Relaxed structures from a DFT study of MoO2I adsorbed on Mo(110) precovered with 8.9 C per nm²

They can include metastable forms and reference structures, such as a clean host or a free molecule. Learned potentials proposed many of the starting structures, and made any amorphous part.

A slab (C10IMo65O2), relaxed in rev-vdW-DF2 with the first 32 atoms held:
78
Lattice="10.9074 0 0 -3.6358 10.2836 0 0 0 22.5" pbc="T T F"
Mo 0 0 6
Mo 2.727 0 6
Mo 5.454 0 6
Mo 8.181 0 6
Mo -0.909 2.571 6
Mo 1.818 2.571 6
Mo 4.545 2.571 6
Mo 7.272 2.571 6
Mo -1.818 5.142 6
Mo 0.909 5.142 6
Mo 3.636 5.142 6
Mo 6.363 5.142 6
Mo -2.727 7.713 6
Mo 0 7.713 6
Mo 2.727 7.713 6
Mo 5.454 7.713 6
Mo 0.909 1.285 8.226
Mo 3.636 1.285 8.226
Mo 6.363 1.285 8.226
Mo 9.089 1.285 8.226
Mo 0 3.856 8.226
Mo 2.727 3.856 8.226
Mo 5.454 3.856 8.226
Mo 8.181 3.856 8.226
Mo -0.909 6.427 8.226
Mo 1.818 6.427 8.226
Mo 4.545 6.427 8.226
Mo 7.272 6.427 8.226
Mo -1.818 8.998 8.226
Mo 0.909 8.998 8.226
Mo 3.636 8.998 8.226
Mo 6.363 8.998 8.226
Mo 1.787 2.583 10.445
Mo 7.258 2.574 10.382
Mo 3.581 5.127 10.404
Mo -2.726 7.736 10.424
Mo -0.828 10.241 10.396
Mo 1.821 10.27 10.411
Mo 0.059 0.032 10.478
Mo 4.543 2.542 10.515
Mo 9.97 2.612 10.516
Mo 6.302 5.067 10.491
Mo 0.883 5.154 10.477
Mo -1.852 5.251 10.508
Mo 0.022 7.74 10.473
Mo 2.723 7.704 10.478
Mo 5.485 7.707 10.501
Mo 4.575 10.269 10.495
C 1.573 0.134 12.079
Mo 6.458 1.133 12.49
C 9.581 2.441 12.602
Mo 4.456 5.98 12.592
Mo 7.289 6.558 12.637
Mo 3.792 8.851 12.59
Mo 3.417 1.233 12.688
Mo 2.674 3.73 12.657
Mo -0.192 4.296 12.734
C 6.126 4.857 12.747
Mo 7.862 3.625 12.759
C 8.989 5.351 12.795
Mo 1.799 6.396 12.826
Mo -0.948 7.132 12.79
C 5.464 7.72 12.777
Mo 1.025 9.187 12.833
Mo 6.723 9.291 12.767
Mo 0.535 1.683 12.889
Mo 5.179 3.266 13.483
C -2.592 8.121 13.5
C 1.367 4.682 13.829
Mo 8.854 1.136 13.944
C 0.703 7.619 13.917
Mo -1.852 9.864 14.073
C 7.026 2.411 14.203
O 3.56 10.102 14.157
C 10.764 0.382 14.377
O 3.732 0.079 14.53
Mo 5.58 0.933 14.776
I 4.184 3.059 16.043

A slab (C10IMo65O2), relaxed in rev-vdW-DF2 with the first 32 atoms held:
78
Lattice="10.9074 0 0 -3.6358 10.2836 0 0 0 22.5" pbc="T T F"
Mo 0 0 6
Mo 2.727 0 6
Mo 5.454 0 6
Mo 8.181 0 6
Mo -0.909 2.571 6
Mo 1.818 2.571 6
Mo 4.545 2.571 6
Mo 7.272 2.571 6
Mo -1.818 5.142 6
Mo 0.909 5.142 6
Mo 3.636 5.142 6
Mo 6.363 5.142 6
Mo -2.727 7.713 6
Mo 0 7.713 6
Mo 2.727 7.713 6
Mo 5.454 7.713 6
Mo 0.909 1.285 8.226
Mo 3.636 1.285 8.226
Mo 6.363 1.285 8.226
Mo 9.089 1.285 8.226
Mo 0 3.856 8.226
Mo 2.727 3.856 8.226
Mo 5.454 3.856 8.226
Mo 8.181 3.856 8.226
Mo -0.909 6.427 8.226
Mo 1.818 6.427 8.226
Mo 4.545 6.427 8.226
Mo 7.272 6.427 8.226
Mo -1.818 8.998 8.226
Mo 0.909 8.998 8.226
Mo 3.636 8.998 8.226
Mo 6.363 8.998 8.226
Mo 5.353 0.02 10.282
Mo -3.489 10.205 10.314
Mo 1.733 2.538 10.412
Mo 9.09 5.102 10.409
Mo 5.523 7.736 10.386
Mo 2.744 0.032 10.527
Mo 9.905 2.518 10.458
Mo 4.454 2.583 10.483
Mo 0.917 5.122 10.518
Mo 3.667 5.153 10.495
Mo 6.397 5.176 10.518
Mo -0.003 7.724 10.458
Mo 7.189 2.584 10.604
Mo -2.684 7.643 10.556
Mo 2.787 7.721 10.556
Mo 4.47 10.227 10.663
C 9.76 0.805 11.637
C 2.803 9.438 11.848
Mo 5.726 1.052 12.646
C 0.766 4.945 12.623
Mo -0.777 6.333 12.642
Mo 6.495 9.235 12.614
C 4.041 2.169 12.661
Mo 2.471 3.599 12.677
Mo 5.354 3.871 12.651
Mo 8.309 4.247 12.729
Mo 5.012 6.663 12.669
Mo 0.949 8.851 12.717
Mo -1.802 9.114 12.701
Mo 0.523 1.5 12.761
C 6.698 5.504 12.786
Mo 2.112 6.504 12.751
C 6.977 2.635 12.893
C 3.692 5.183 12.914
Mo 8.515 1.384 13.074
Mo 3.927 9.019 13.424
C 9.839 2.813 13.577
Mo 2.914 0.987 13.819
Mo 7.556 7.018 13.884
C 5.734 7.999 14.047
C 1.693 2.496 14.341
Mo 0.277 3.947 14.3
O -0.325 9.239 14.367
Mo -0.835 7.4 14.825
O 8.375 6.937 15.593
I 0.318 5.526 16.615

A slab (C10Mo64), relaxed in rev-vdW-DF2 with the first 32 atoms held:
74
Lattice="10.9074 0 0 -3.6358 10.2836 0 0 0 22.5" pbc="T T F"
Mo 0 0 6
Mo 2.727 0 6
Mo 5.454 0 6
Mo 8.181 0 6
Mo -0.909 2.571 6
Mo 1.818 2.571 6
Mo 4.545 2.571 6
Mo 7.272 2.571 6
Mo -1.818 5.142 6
Mo 0.909 5.142 6
Mo 3.636 5.142 6
Mo 6.363 5.142 6
Mo -2.727 7.713 6
Mo 0 7.713 6
Mo 2.727 7.713 6
Mo 5.454 7.713 6
Mo 0.909 1.285 8.226
Mo 3.636 1.285 8.226
Mo 6.363 1.285 8.226
Mo 9.089 1.285 8.226
Mo 0 3.856 8.226
Mo 2.727 3.856 8.226
Mo 5.454 3.856 8.226
Mo 8.181 3.856 8.226
Mo -0.909 6.427 8.226
Mo 1.818 6.427 8.226
Mo 4.545 6.427 8.226
Mo 7.272 6.427 8.226
Mo -1.818 8.998 8.226
Mo 0.909 8.998 8.226
Mo 3.636 8.998 8.226
Mo 6.363 8.998 8.226
Mo 5.509 7.753 10.339
Mo -3.519 10.243 10.294
Mo 1.749 2.574 10.443
Mo -1.799 5.134 10.435
Mo -0.021 7.71 10.445
Mo 2.76 7.713 10.442
Mo 1.757 10.25 10.358
Mo 2.744 0.042 10.509
Mo 9.905 2.543 10.454
Mo 4.468 2.574 10.485
Mo 3.681 5.179 10.486
Mo 6.409 5.174 10.491
Mo -2.705 7.659 10.536
Mo 7.196 2.593 10.586
Mo 0.907 5.13 10.564
Mo 4.408 10.187 10.748
C 9.735 0.821 11.638
C 2.811 9.148 12.081
Mo 5.729 0.997 12.639
C 4.102 2.265 12.64
Mo 5.405 3.929 12.629
Mo 5.1 6.742 12.65
Mo -1.823 9.126 12.65
Mo 6.487 9.245 12.606
Mo 0.518 1.539 12.727
Mo 2.487 3.727 12.692
Mo -0.708 6.449 12.657
Mo 2.252 6.698 12.692
Mo 0.725 8.907 12.671
C 6.987 2.65 12.83
Mo 8.345 4.247 12.75
C 0.853 5.128 12.754
C 6.785 5.589 12.78
C 3.759 5.29 12.865
Mo 8.5 1.386 13.091
C 9.826 2.842 13.577
Mo 2.929 1.052 13.67
Mo 4.067 9.165 13.657
Mo 7.596 7.104 13.798
C 5.824 8.039 14.166
C 1.689 2.56 14.291
Mo 0.251 3.946 14.287
